{"formula": "BCl3 adsorption on AlN(10-10) bearing Al–OH and N–H terminations, one per top atom", "case": "molecular adsorption, coverage 1.08 nm⁻²", "xc": "HSE06-D3//r2SCAN+rVV10", "remark": "not checked against measurements; the surface is metastable, as it has a lower form; a bond of the surface opens", "Ead (negative values indicate attraction to the surface) [eV]": -1.72}
{"formula": "GaN(1-100) with an overlayer of SiO2", "case": "Ga dangling bond (backed by three N) (charge +1; 1.0 Å into the GaN from the interface; nearest its centre are Ga at 0.0 Å, N at 1.9 Å and N at 1.9 Å) in a stack", "xc": "PBEsol on HSE06 geometries", "remark": "atoms' shifts narrowly missed their lab check; one small model of the interface", "Si 2p ΔBE due to the defect (initial state, single atom, r = 3.1 Å from the defect centre) [eV]": 0.69, "defect-induced Ga 2p BE shift without final-state effects (mean of 3 atoms 3.2 Å from the defect center) [eV]": 0.52, "O 1s ΔBE due to the defect (initial state, single atom, r = 3.2 Å from the defect centre) [eV]": 0.76, "Ga 2p ΔBE due to the defect (initial state, single atom, r = 3.3 Å from the defect centre) [eV]": 0.55, "O 1s ΔBE due to the defect (initial state, single atom, r = 3.4 Å from the defect centre) [eV]": 0.68, "N 1s ΔBE due to the defect (initial state, single atom, r = 3.4 Å from the defect centre) [eV]": 0.51}
{"formula": "step [CH3][N]1[Si]2[N]([CH3])[C]12[CH3]* -> cyclo[C(CH3)N(CH3)SiN(CH3)]* on Ru(10-11)", "xc": "harmonic transition-state theory on r2SCAN+rVV10//rev-vdW-DF2", "remark": "the same calculation in rev-vdW-DF2 missed its lab check on barriers; further bonds break past the saddle", "log10(k_rev/s⁻¹) at 300 °C": 11.6}
{"formula": "monoclinic (P21/c) Hf0.5Zr0.5O2", "case": "clamped to the polar phase's (101) plane at -1% biaxial strain, in its own lowest orientation, one quasi-random Hf16Zr16O64 cell", "xc": "r2SCAN+rVV10", "remark": "not checked against measurements; the monoclinic phase is strongly distorted", "energy referenced to the polar Pca21 film [meV per formula unit]": 55.8}
{"formula": "intermediate II of the aqueous-phase hydrolysis of Si–O in SiF3–OSi(OH)3 (SiO2 cluster)", "case": "6 further explicit waters, in pure water, associative path; at this point: adduct", "xc": "B3LYP-D4/C-PCM", "distance between the central Si and the leaving O [Å]": 1.646}
{"formula": "F-43m AlP containing 3.8×10²⁰ cm⁻³ of Zn_Al defects (1.56% of Al sites)", "case": "periodic neutral impurities, r2SCAN lattice of the undoped host, spin-orbit coupling neglected", "xc": "TASK on r2SCAN geometries", "remark": "not checked against measurements", "doped-to-undoped band velocity ratio at the Fermi surface, corrected for supercell band folding": 0.88, "Bloch spectral weight of the unfolded band at the Fermi level EF [%]": 74, "site-projected band weight on Zn (Fermi surface) [%]": 4.6, "site-projected band weight at the Fermi surface (replaced atom, before doping) [%]": 0.2}
{"formula": "the reaction AlH(CH3)2* → Al(CH3)2* + H* on Al-terminated Al3Ti(110) precovered with 15.0 F per nm²", "case": "1.4 nm² cell", "xc": "harmonic transition-state theory on optB88-vdW//rev-vdW-DF2", "remark": "the same calculation in rev-vdW-DF2 missed its lab check on clean surfaces' barriers; the surface itself rearranges; the layer has a lower arrangement that the search missed; the saddle has no imaginary mode on a rigid slab; may include a further rebuilding of the surface", "log₁₀(k_−1/s⁻¹), reverse step, per site with θ = 1 for each reacting adsorbate, T = 300 °C": -0.2}
{"formula": "bare bixbyite In2O3(111)", "case": "etch step ClF3(g) → ClF2 (on 1 In and 1 O) + F (on 2 In) (ClF3 breaking its Cl-F bond), 1.78 nm² cell", "xc": "RPBE//r2SCAN+rVV10", "remark": "not checked against measurements; a lower path may exist", "backward activation energy Ea,b [eV]": 2.31}
{"formula": "amorphous SiO2 with 1.4 free OH per nm²", "case": "ligand transfer O* + COF2 → O-COF* + F*, which hands F to a top Si atom (originally bonded to 4 O), 1.45 nm² cell", "xc": "RPBE//r2SCAN+rVV10", "remark": "not checked against measurements; one patch of a glass that a learned potential made; the site is in a strained three-membered ring; the surface is metastable, as it has a lower form", "activation energy from the adsorbed state [eV]": 1.38, "TS energy relative to separated reactants [eV]": 1.46, "activation barrier in the reverse direction [eV]": 2.88, "overall energy barrier (largest energy rise from any state to any later state) [eV]": 1.46}
{"formula": "Na/Nb co-doped SrTiO3 perovskite (4 Na replacing Sr and 4 Nb replacing Ti per 8 f.u.)", "case": "one SQS supercell relaxed to zero stress, P1 symmetry", "xc": "r2SCAN+rVV10", "remark": "not checked against measurements", "normalised weight w_O at the valence band edge": 0.98, "proportion of the conduction band edge derived from niobium states": 0.63, "proportion of the conduction band edge derived from titanium states": 0.28, "proportion of the conduction band edge derived from oxygen states": 0.08}
{"formula": "4H-carborundum", "case": "defect pair of a vanadium dopant on a Si site and a P dopant on a Si site, 4H polytype, charge 0, spin 1, on the quasi-cubic site of Si and the quasi-cubic site of Si, about C1 symmetry, nucleus: Si with 4 C at 1.84 to 1.90 Å, 3.09 Å from the atom with the most spin, mean of 2 alike", "xc": "PBEsol on HSE06 geometries", "Voronoi spin population of the atom [electrons]": 0.013}
{"formula": "monoclinic HfO2", "sg": "P21/c", "case": "S on O's site next to S on O's site, charge -1, spin 1/2, on the O site with 3 Hf at a mean 2.08 Å and the O site with 3 Hf at a mean 2.08 Å, about C1 symmetry, nucleus: O with 4 Hf at 2.11 to 2.26 Å, 2.11 Å from the atom with the most spin", "xc": "PBEsol on HSE06 geometries", "isotropic part of the ¹⁷O hyperfine tensor [MHz]": -2.01, "axial component of the ¹⁷O hyperfine tensor, (A∥ − A_iso)/2 [MHz]": -5.54, "e²qQ/h for ¹⁷O [MHz]": 0.43, "Voronoi spin population of the atom [electrons]": 0.071}
{"formula": "fluorine incorporated in place of oxygen in a low-density amorphous InGaZnO4 network (mass density 4.75 g/cm³)", "case": "parent site O, CN = 3: Ga (1.82 Å), In (2.06 Å), In (2.11 Å)", "xc": "r²SCAN", "remark": "a learned potential made the glass; not checked against measurements; one site in one model", "Fermi level, counted upwards from the conduction band minimum, at which the ion takes two electrons and parts into a neutral O vacancy and a distant ion (charge +1) [eV]": 0.36}
{"formula": "thermal ALD of MoSi2 on Si-terminated hexagonal MoSi2(10-11) from MoOCl4, then SiH3CH3", "case": "doses: 10 Pa for 2 s then 100 Pa for 10 s, with 5 s purges", "xc": "a mean-field microkinetic model on optB88-vdW//rev-vdW-DF2 (worse than guessing on published processes)", "remark": "this model missed its lab check; some by-products' volatility is assumed; saturation is unsure, as dense layers rebuild the surface; no growth of MoSi2, with solid MoCl2 favoured; that may be false, as this functional puts deposition too far uphill", "net number of Mo atoms deposited per unit area per cycle at 100 °C [atoms/nm²]": 0.00, "net number of Si atoms deposited per unit area per cycle at 100 °C [atoms/nm²]": 0.00}
{"formula": "amorphous In-Ga-Zn oxide (In:Ga:Zn = 5:1:3)", "case": "O atom (of a hydroxyl; neighbours Zn at 2.02 Å (which has 4 O), Zn at 2.03 Å (4 O), Zn at 2.08 Å (4 O); H at 0.997 Å; 1.0 Å from the defect) at interstitial H (charge +1; as a hydroxyl; nearest metals Zn at 2.3 Å, Zn at 2.4 Å, Zn at 2.6 Å, In at 2.8 Å and Zn at 3.0 Å)", "xc": "LAK with a full core hole on r2SCAN geometries", "remark": "such values missed their lab check; a learned potential made the glass", "E_onset(with defect) − E_onset(without defect) for the same atom's O K-edge absorption [eV]": 2.25, "O K-edge XAS centroid shift vs. the same atom in the defect-free structure [eV]": 1.03}
{"formula": "C-type scandium(III) oxide", "case": "Sc vacancy defect, at the Sc site with 6 O neighbors (average distance 2.12 Å), spin moment 0 μB in the -1 charge state and 1 μB in the -2 charge state, with the -2 charge state in a metastable structure", "xc": "HSE06 + one-dimensional multiphonon theory", "remark": "one charge is never the lowest (negative U); a lower electronic state was found; the carrier changes its orbital on the way; one vibration describes it poorly; other routes probably dominate; such values missed their lab check badly, and real capture can be far faster", "direct multiphonon hole capture cross-section at 300 K, charge state -2 [cm²]": 3.2e-16, "direct multiphonon hole capture cross-section at 150 K, charge state -2 [cm²]": 4.1e-19, "hole capture coefficient Cp at 300 K by direct multiphonon capture, initial charge state -2 [cm³/s]": 1.4e-09, "activation energy of the hole capture cross section near 300 K for charge state -2 [eV]": 0.17}
{"formula": "rhombohedral lanthanum aluminum oxide", "case": "Zn interstitial defect", "xc": "r2SCAN with HSE06 band edges", "remark": "a lower state may be missing", "zero-phonon transition energy for hole capture by the q = +1 defect [eV]": 4.30, "Franck-Condon shift dFC for capture of a hole by a center of charge +1 [eV]": 0.86, "mean phonon energy ħω for hole capture at q = +1 [meV]": 58, "Huang–Rhys factor (lower bound) for hole capture in the +1 charge state": 14.8, "crossing-point barrier for nonradiative multiphonon hole capture by the center in charge state +1 [eV]": 3.45, "emission bandwidth at 300 K for hole capture by a center of charge +1 [eV]": 0.58}
{"formula": "clean Ir(111) surface", "case": "Br atom (bonded to Si) of intact adsorbed SiBr4, θ = 0.98 nm⁻²", "xc": "RPBE ΔSCF on r2SCAN+rVV10 geometries", "remark": "not checked against measurements; at best metastable, as a reacted form is lower; a charge-transfer final state, so the main line may lie higher", "Br 3d5/2 binding energy shift relative to Br bonded to Si in gas-phase SiBr4 (work function of the adsorbate-free surface added) [eV]": -2.30}
{"formula": "Nb on W's site in amorphous Ru46W28N26", "case": "mean over sites", "xc": "RPBE on r2SCAN geometries", "remark": "not checked against measurements; a learned potential made the glass; only 2 sites gave a value", "E_sub (vs. bulk Nb and bulk W) [eV]": -1.16}
{"formula": "overlayer of CH3CH(CH2)CH3 on Al-terminated Ni2Al3(10-11)", "case": "slab area 1.21 × 10⁻¹⁴ cm² per cell", "xc": "rev-vdW-DF2", "remark": "the surface itself rearranges; a forced packing, past saturation", "work function at a coverage of 7.4 per nm² [eV]": 3.64, "adsorbate Bader charge, averaged over the adlayer, at 7.4 adsorbates/nm² [e]": -0.75}
{"formula": "Si(111), with one OH on each top Si atom", "case": "Cl atom (in Cl2MoO2; bonded to Mo; one of 2 alike) of reacted MoO2Cl2 (split into Cl2MoO (on O) and O (on Si)), coverage 0.87 per nm²", "xc": "PBEsol ΔSCF on r2SCAN+rVV10 geometries", "remark": "not checked against measurements; an idealized termination; other products may be lower", "ΔBE(Cl 2p3/2) vs. Cl bonded to Mo in MoO2Cl2(g) [eV]": -4.20}
{"formula": "F-43m InSb containing 9.0×10²⁰ cm⁻³ of S_Sb defects (6.25% of Sb sites)", "case": "periodic doping, neutral charge state, lattice vectors held at pristine r2SCAN+rVV10 values, SOC off", "xc": "TASK on r2SCAN geometries", "remark": "the same calculation in HSE06 missed its lab check; the Fermi level is uncertain; the sampled k-points may miss some valleys", "Fermi level with the valence band maximum set to zero [eV]": 1.380, "blue shift of the absorption edge [eV]": 1.074}
{"formula": "1T-HfS2", "sg": "P-3m1", "case": "Na on Hf's site", "xc": "r2SCAN+rVV10 with HSE06 band edges + a polaron self-interaction correction", "remark": "may be too deep", "trap level Et − Ev (−2/−3) [eV]": 0.53, "trap depth Ec − Et (−2/−3) [eV]": 1.32}
{"formula": "aluminium antimonide", "sg": "F-43m, No. 216", "case": "recoiling Al atom, primary knock-on atom with 4 bonds to Sb, given 18.8 eV of kinetic energy along [-1 -0.72 0.65], 11° from head-on with a bonded neighbor, aimed 0.5 Å wide of the Sb atom 2.6 Å ahead, one 144-atom simulation at 0 K", "xc": "r2SCAN molecular dynamics", "time of maximum E_pot [fs]": 12.7, "PKA displacement at the potential energy maximum [Å]": 1.17, "minimum Al–Al distance reached in the cell [Å]": 2.17, "d_min(Al–Sb) reached in the cell [Å]": 1.62, "minimum Sb–Sb distance reached in the cell [Å]": 2.39}
{"formula": "inward H diffusion at stepped Rh(211)", "case": "most weakly bound H of a 15.5 atoms/nm² adlayer (11 per cell), others left on the surface, from its most stable site ≤2.15 Å deep to the most stable one 2.15–4.3 Å deep, no tunneling", "xc": "BEEF-vdW + harmonic transition-state theory on rescaled rev-vdW-DF2 geometries and vibrations", "remark": "not checked against measurements", "base-10 logarithm of the rate constant in s⁻¹ at 200 °C": 7.6, "base-10 logarithm of the rate constant in s⁻¹ at 300 °C": 8.5, "base-10 logarithm of the rate constant in s⁻¹ at 400 °C": 9.2}
{"formula": "amorphous phase of In-Ga-Zn-O with 1:4:1 cation stoichiometry", "case": "Zn atom (bonded to 5 O; to 4 O without the defect; 3.10 Å from the defect) at interstitial H (charge +1; as a hydroxyl; nearest metals Ga at 2.4 Å, In at 2.7 Å, Ga at 3.0 Å, Zn at 3.1 Å and Ga at 3.4 Å)", "xc": "r²SCAN", "remark": "not checked against measurements; a learned potential made the glass; without the cell's charged background, about 0.2 eV higher per unit of positive charge; with the core hole its sign may differ", "Zn 1s XPS binding energy shift (initial-state approximation) referenced to the mean of all Zn sites in the defect-free film [eV]": -0.07, "Zn 1s binding energy shift without final-state effects, relative to the same atom in the absence of the defect [eV]": 0.45}
{"formula": "HfZrO4", "sg": "Pc", "case": "Co on Hf's site, polar orthorhombic phase, Hf and Zr in alternate (001) planes, charge -1, spin 2, about C1 symmetry, nucleus: O with 1 Co at 1.86 Å, 1 Hf at 2.19 Å and 1 Zr at 2.23 Å, 1.86 Å from the atom with the most spin", "xc": "HSE06", "isotropic part of the ¹⁷O hyperfine tensor [MHz]": -17.9, "axial component of the ¹⁷O hyperfine tensor, (A∥ − A_iso)/2 [MHz]": 3.04, "e²qQ/h for ¹⁷O [MHz]": -2.58, "η_EFG": 0.81, "Voronoi spin population of the atom [electrons]": 0.273, "s-orbital spin population in the atom's PAW sphere [electrons]": 0.010}
{"formula": "rock-salt magnesia", "case": "vacancy–Ga defect pair (Vac_Mg–Ga_Mg), charge 0, spin 1/2, about Cs symmetry, nucleus: O with 5 Mg at 2.00 to 2.05 Å, 3.05 Å from the atom with the most spin", "xc": "HSE06", "remark": "HSE06, which gave the structure, may spread the hole too far", "isotropic part of the ¹⁷O hyperfine tensor [MHz]": -3.49, "axial component of the ¹⁷O hyperfine tensor, (A∥ − A_iso)/2 [MHz]": -6.02, "e²qQ/h for ¹⁷O [MHz]": 1.06, "η_EFG": 0.61, "Voronoi spin population of the atom [electrons]": 0.034, "s-orbital spin population in the atom's PAW sphere [electrons]": 0.001}
{"formula": "bilayer of GaSe-type GaInS2 (S-Ga-In-S from the bottom) in AbbA BaaB stacking", "case": "site letters run upward through the stack, cations lowercase and anions uppercase", "xc": "HSE06 on r2SCAN+rVV10 geometries", "remark": "not checked against measurements", "computed electronic band gap [eV]": 2.33}
{"formula": "beta-trisilicon tetranitride", "case": "vacancy–C defect pair (Vac_N–C_Si), at the N site with 3 Si neighbors (average distance 1.74 Å), spin moment 0 μB in the -1 charge state and 1 μB in the -2 charge state, with the -1 charge state in a metastable structure", "xc": "DD-r2SCAN", "remark": "such values missed their lab check", "vertical optical emission energy, conduction band to defect, charge -1 before capture [eV]": 1.74, "vertical photoionisation energy for electron release from charge state -2 [eV]": 3.61, "vertical emission energy for radiative capture of a hole by the defect in charge state -2 [eV]": 3.34, "vertical optical transition energy for hole ionization at q = -1 [eV]": 5.21}
{"formula": "tetragonal lead titanium oxide", "case": "Ni dopant on a Ti site", "xc": "DD-RSH-CAM", "remark": "this charge state isn't settled", "nearest-neighbor Ni-O distance (charge state +3) [Å]": 2.00, "Ni dopant offset from the lattice site at q = +3 [Å]": 0.13, "nearest-neighbor Ni-O distance (charge state +1) [Å]": 2.00, "Ni dopant offset from the lattice site at q = +1 [Å]": 0.14, "nearest-neighbor Ni-O distance (charge state -1) [Å]": 1.96, "Ni dopant offset from the lattice site at q = -1 [Å]": 0.08}
{"formula": "SiHCl2 adsorbed on Si-terminated IrSi(011) (axes b < a < c) precovered with 4.4 PF3 per nm²", "case": "1.57 nm² cell", "xc": "RPBE//rev-vdW-DF2", "remark": "the same calculation in rev-vdW-DF2 missed its lab check on clean surfaces; an adsorbed state may be short-lived", "change in adsorption energy relative to the clean surface (positive = weaker binding) [eV]": 2.18}